Calculated properties

According to HSE06, Al_Hf in an amorphous HfO2/amorphous SiO2 stack between TiN(001) electrodes with 1.7 excess O per nm² (5.8 Å from the electrode's outer plane at interface 1 (with the amorphous HfO2), in the amorphous HfO2, at a site bonded to 7 O, 8.6×10¹³ per cm²) (remark: one site in one model) has a Bader charge transfer from defect to electrode, in electrons gained by the electrode of -0.51, a d_min of the Al atom (bond to O) of 1.750 Å and a Bader partial charge of Al of 2.57 e. According to LAK, H interstitial in an Ru(0001)-electroded amorphous HfO2 stack (distance 4.2 Å to the electrode's outermost atomic plane, interface 1, in the a-HfO2 layer, 10.5×10¹³ cm⁻²) (remark: one site in one model; another charge is nearly as low) has a Bader charge transfer from defect to electrode, in electrons gained by the electrode of 0.43 and a Bader partial charge of H of 0.59 e.